LDA gives Sb on the Sn site (Sb$_{Sn}$) (next to 4 Ag, 2 Cu and 8 Ni) in Ni$_{8}$AgCu$_{3}$Sn$_{4}$ [P4/mmm, no. 123] (1 in every 8 substituted) (remark: doubtful: it includes the strain energy of another functional's geometry) a substitutional energy of 0.13 eV.
r²SCAN+rVV10+SOC gives a neutral vacancy on the Pb sublattice (V$_{Pb}$) in PbCdSn$_{2}$Te$_{4}$ [P2/m, no. 10] (32-atom supercell, referenced to the pure elements) (remark: doubtful: it includes the strain energy of another functional's geometry) an E$_{f}$ of 1.20 eV.
PBEsol+D3(BJ) gives Ca2AlGeAs [P21/m] (remark: doubtful: it includes the strain energy of another functional's geometry) an enthalpy of formation of -0.78 eV/atom.
HSE06 predicts that the (001) surface of Ba4InO [I41/a] (18.0 Å film) has a WF of 2.04 eV.
PBEsol gives Pb on the Ca site (Pb$_{Ca}$) in CaAl$_{2}$O$_{4}$ [P2$_{1}$/m, no. 11] (1 in every 4 substituted) a substitutional energy of 4.86 eV.
rVV10 gives a neutral Te vacancy (site 9 of 9) in BiSb5Te9 [P3m1] (45-atom cell, from the pure elements) an E$_{f}$ of 1.60 eV.
LDA (VWN) gives PrCd$_{2}$ [P6/mmm, no. 191] a theoretical energy band gap of 0.00 eV.
HISS predicts that Y$_{2}$ZrZn$_{3}$(10$\bar{1}$0) [P$\bar{3}$m1, no. 164] (film 4.2 angstroms in thickness) has a WF of 3.11 eV.
EAM (force field) gives Ag5Cu3 [R-3m] a single-crystal elastic constant C44 of 33.39 GPa, a highest phonon frequency at q = 0 for the cell used in the calculation of 216.4 cm⁻¹, a ν$_{VRH}$ of 0.355, an aggregate compressional wave velocity V$_{P}$ of 4.151 km s⁻¹, an isotropic aggregate V$_{S}$ of 1.968 km s⁻¹ and a Debye temperature derived from elastic moduli of 264.3 K.
r2SCAN predicts that RuPt$_{2}$CuAl$_{2}$ [P$\bar{4}$m2, no. 115] has a density of states within about 0.4 eV of the Fermi energy of 0.655 states/eV per atom.
LDA gives CsC$_{2}$N$_{5}$(0 0 1) [C2/c, no. 15] (film 12.0 angstroms in thickness) a theoretical energy band gap of 4.17 eV.
r2SCAN gives Hf$_{4}$TiN$_{4}$(0 0 1) [I4/m, no. 87] (film 4.5 angstroms in thickness) a mean nearest-neighbour distance of 2.151 Å, an extent of the slab's atomic coordinates along the surface normal of 2.390 Å and a shortest interatomic distance of 2.142 Å.
LDA predicts that Co on the Ag site (Co$_{Ag}$) (next to 7 Ag and 3 Te) in RbAg$_{3}$Te$_{2}$ [P$\bar{1}$, no. 2] (1 in every 18 substituted) has a total magnetization of the cell of 2.082 μ_B and a maximum site-projected spin moment of 1.708 μ_B.
r²SCAN+SOC gives a neutral vacancy on the N sublattice (V$_{N}$) (site 3 of 5) in Ta$_{3}$W$_{5}$C$_{3}$N$_{5}$ [Pm, no. 6] (32-site supercell) a density of states within about 0.4 eV of the Fermi energy of 0.385 states/eV per atom.
LDA gives Ca$_{8}$Y(0 0 1) [I4/mmm, no. 139] (film 10.9 angstroms in thickness) a theoretical energy band gap of 0.00 eV.
PBEsol predicts that LiLaAg$_{2}$P$_{2}$(10$\bar{1}$0) [P$\bar{3}$m1, no. 164] (film 11.1 angstroms in thickness) has a WF of 4.58 eV.
r2SCAN gives Hf$_{2}$Al(1 0 0) [I4/mcm, no. 140] (film 13.5 angstroms in thickness) a specific surface energy of 2.19 J/m^2.
PBEsol predicts that Mn substituting for Fe (site 1 of 4) in Fe4Co4PtNi [P4mm] (1 in 16) has a density of states within about 0.4 eV of the Fermi energy of 0.817 states/eV per atom, a spin polarization near the Fermi level of -45.61 %, a total magnetization of the cell of 75.55 μ_B and a maximum site-projected spin moment of 2.972 μ_B.
HSE06 gives CaCo$_{4}$In$_{6}$(0 0 1) [I$\bar{4}$2m, no. 121] (film 4.8 angstroms in thickness) a density of states within about 0.2 eV of the Fermi energy of 0.319 states/eV per atom, a spin polarization near the Fermi level of 33.73 % and a maximum site-projected spin moment of 1.887 μ_B.
rVV10 gives a nanosheet of BaSe$_{2}$O$_{5}$ [C2/c, no. 15] (number of layers: 2) a VBM depth below vacuum of 6.43 eV.
HSE06 predicts that InP(0 0 1) [P4$_{2}$/mnm, no. 136] (film 6.2 angstroms in thickness) has a theoretical energy band gap of 1.13 eV. Experimentally, bulk InP (phase not stated) has a band gap of 1.37 eV (4 K, direct).
PBEsol predicts that a (110) film of LaNi3Zn2 (about 12 Å thick (on the ordered crystal's own axes)) has a WF of 3.65 eV.
optB88-vdW predicts that Rh$_{3}$In$_{4}$ [R$\bar{3}$m, no. 166] has a density of states within about 0.2 eV of the Fermi energy of 0.501 states/eV per atom.
BLYP+U predicts that thortveitite-type Mn$_{2}$As$_{2}$O$_{7}$(1 1 0) (film 10.4 angstroms in thickness) (remark: not the ground state) has a net magnetic moment μ of 0.91 μB/atom.
SevenNet-l3i5 (machine-learned potential) predicts that Hf$_{2}$Ge(1 0 0) [I4/mcm, no. 140] (film 13.1 angstroms in thickness) has a specific surface energy of 2.06 J/m^2.
TPSS predicts that neutral antisite Cu on the Ir sublattice (Cu$_{Ir}$) in Mg$_{4}$IrCu$_{3}$ [P4/mmm, no. 123] (32-atom supercell, referenced to the pure elements) (remark: doubtful: it includes the strain energy of another functional's geometry) has an E$_{f}$ of 0.56 eV.
r2SCAN predicts that a neutral vacancy on the Cr sublattice (v$_{Cr}$) in V$_{4}$CrFe$_{3}$ [P4/mmm, no. 123] (32-site supercell) (remark: doubtful) has an average outward displacement of the defect's nearest neighbors of -0.016 Å and a largest displacement magnitude among host-lattice atoms of 0.044 Å.
PET-OMAD-S (machine-learned potential) predicts that TiW$_{6}$ [R$\bar{3}$, no. 148] has a bulk modulus K of 262 GPa.
PBEsol gives V substituting for Si in SiN2 [Pa-3] (1 in 16) a theoretical maximum gap around the Fermi energy of 2.592 eV and a theoretical energy gap between occupied and unoccupied states of 0.000 eV.
HSE06 predicts that a film, in (11$\bar{2}$0) orientation, of KZnP (approx. thickness 8 Å, Rb instead of the outermost K) has a VBM depth below vacuum of 3.85 eV.
HSE06 predicts that a neutral vacancy on the Na sublattice (V$_{Na}$) (site 2 of 2) in Na$_{2}$ZnGeO$_{4}$ [Pc, no. 7] (32-site supercell) has a theoretical maximum gap around the Fermi energy of 4.114 eV, a theoretical energy gap between occupied and unoccupied states of 0.241 eV, a total magnetization of the cell of 1 μ_B and a maximum site-projected spin moment of 0.213 μ_B.
HSE06 predicts that Re on the Ga site (Re$_{Ga}$) in zinc-blende GaP [F$\bar{4}$3m, no. 216] (1 in every 16 substituted) (remark: doubtful: it includes the strain energy of another functional's geometry) has a substitutional energy of 2.56 eV.